crystal & space group & case & theory & remark & result & experimental value \\
\hline
S$_7$SeSnW$_3$ & P3m1, #156 & bismuth on the sulfur site ($\mathrm{Bi_{S}}$) (site 7 of 7), 1 out of 21 & r²SCAN & doubtful: it includes the strain energy of another functional's geometry & energy of substitution 2.8 eV & - \\
MnO$_4$Se & Pnma, #62 & - & HSE & not the ground state & theoretical width of the largest electronic gap close to E$_F$ 3.171 eV; theoretical occupied-unoccupied gap 3.171 eV; highest spin magnetic moment among all atomic sites 4.402 μ_B & ordered moment = 4.95 μB (β, ZnSO4 type, for Mn, 5 K, neutron diffraction) \\
ordered InAs$_{0.5}$Sb$_{0.5}$ & Pm, #6 & neutral indium monovacancy ($\mathrm{V_{In}}$) (site 6 of 6), 24 atoms/cell & PBEsol+D3(BJ) & - & theoretical occupied-unoccupied gap 0.000 eV & - \\
BiLa$_2$S & R$\bar{3}$m, #166 & - & PET-OMat-S (machine-learned potential) & - & bulk elastic modulus 60 GPa & - \\
La$_2$N$_4$W & Fddd, #70 & (010) surface, 13.3 Å slab & BEEF-vdW & doubtful: it includes the strain energy of another functional's geometry & surface energy 1.3 J m-2 & - \\
Al$_8$Ti & I4/mmm, #139 & - & HSE & - & DOS within ~0.2 eV of E$_F$ 0.418 states/eV per atom & - \\
V4W3Cr & P4/mmm & (110) surface, 10.7 Å film & HSE & - & work function φ 4.9 eV & - \\
In$_3$ScZr$_3$ & P6$_3$/m, #176 & - & PET-MAD-S 1.6 (machine-learned potential) & - & bulk elastic modulus 70 GPa & - \\
CuInY$_4$ & P2$_1$/m, #11 & (001) surface, 8.4 Å slab & HSE & doubtful: it includes the strain energy of another functional's geometry & surface energy 1.2 J m-2 & - \\
Al$_4$As$_3$GaP$_2$ & R3m, #160 & - & r2SCAN+SOC & - & theoretical direct band gap 1.928 eV & - \\
MoNb$_2$ & I4/mmm, #139 & (001) surface, 4.9 Å slab & r²SCAN & - & work function φ 3.5 eV & - \\
CoFe$_2$Ni$_2$Pd & C2/m, #12 & (100) surface, 7.5 Å slab & PBEsol+DMFT & - & highest long-lived on-site d-electron moment in the paramagnetic (PM) phase 2.737 μ_B; largest instantaneous d-shell magnetic moment 2.887 μ_B & - \\
Co$_3$Fe$_2$Ni$_3$ & P$\bar{1}$, #2 & - & HISS & - & DOS within ~0.4 eV of E$_F$ 0.238 states/eV per atom; spin polarisation near the Fermi level -16.29 %; highest spin magnetic moment among all atomic sites 3.180 μ_B & - \\
AgBaBiSr & F$\bar{4}$3m, #216 & - & HSE & - & volume 35 Å3/atom & - \\
Ge$_2$W & P6$_2$22, #180 & - & MS0 & - & formation enthalpy 0.1 eV per atom & - \\
As$_2$Ga$_4$PSb & P$\bar{4}$2m, #111 & neutral oxygen at an interstitial site ($\mathrm{O_{i}}$), pure-element reservoirs, 32-atom supercell & HSE & - & E$_f$ -1.6 eV & - \\
La3PbC & R-3m & Al substituting for Pb, 1 in 7 & r²SCAN & - & unit-cell parameter a 7.409 angstrom; c 9.071 angstrom; average distance from the dopant site to its 12 nearest neighbors 3.669 angstrom; lattice volume change on a per-atom basis -0.119 % & - \\
Cd$_3$S$_2$SeTe$_2$Zn$_2$ & Pm, #6 & - & GGA-PBEsol & - & formation enthalpy -0.5 eV per atom & - \\
AgCu$_3$ & P4/mmm, #123 & neutral silver monovacancy ($\mathrm{V_{Ag}}$), 32 atoms/cell & optB86b-vdW & - & DOS within ~0.4 eV of E$_F$ 0.296 states/eV per atom & - \\
CoSrY$_3$ & R$\bar{3}$m, #166 & - & HSE03 & - & DOS within ~0.4 eV of E$_F$ 1.097 states/eV per atom & - \\
GaGe$_2$Ir & Cmcm, #63 & (110) surface, 10.7 Å slab & GGA-PBEsol & - & theoretical band-gap energy 0.0 eV & - \\
Fe$_{13}$Ge$_3$ & Pm$\bar{3}$m, #221 & copper on the germanium site ($\mathrm{Cu_{Ge}}$), 1 out of 6 & r2SCAN+rVV10 & - & energy of substitution 0.7 eV & - \\
Ga2Al3Sb2P3 & Cm & - & r²SCAN & - & electron effective mass 0.38 m_e & - \\
Pb$_3$Se$_5$Sn$_2$ & - & (010) film, around 9 Å thick, {100} surface in the parent cubic setting, substitutional Mg on the outermost Sn sites & HSE & - & E$_{vac}$ − E$_{CBM}$ 3.7 eV & - \\
ZrTi2In5 & I4/mmm & (100) surface, 10.6 Å film & GGA-PBEsol & - & work function φ 4.1 eV & - \\
Br$_3$GeIn & R$\bar{3}$, #148 & - & HSE & doubtful & electron effective mass 0.49 m_e & - \\
Cl$_6$ISe$_6$W & P$\bar{1}$, #2 & sulfur on the selenium site ($\mathrm{S_{Se}}$) (site 3 of 3), 1 out of 12 & r2SCAN+D3(BJ)-ATM+SOC & - & DOS within ~0.4 eV of E$_F$ 0.445 states/eV per atom & - \\
Ta2WMo2S10 & - & neutral S vacancy (next to 3 Mo) in a sheet, 30-atom cell, from the pure elements & PET-OMat-S (machine-learned potential) & - & E$_f$ 3.2 eV & - \\
PtTeY$_2$ & R$\bar{3}$m, #166 & (11$\bar{2}$0) surface, 10.2 Å slab & SevenNet-0 (machine-learned potential) & - & surface energy 0.8 J m-2 & - \\
As$_4$Ga$_3$In$_2$Sb & Imm2, #44 & - & HSE & - & volume 26 Å3/atom & - \\
SSb$_2$Sc$_3$ & P$\bar{3}$m1, #164 & - & r2SCAN+SOC & doubtful: it includes the strain energy of another functional's geometry & formation enthalpy -1.4 eV per atom & - \\
monoclinic O5 Se1 U1 & P2$_1$/m, monoclinic & S$_\text{O}$ center (site 1 of 3), 1-in-20 replacement & MACE-MPA-0 (machine-learned potential) & doubtful: it includes the strain energy of another functional's geometry & energy of substitution 2.5 eV & - \\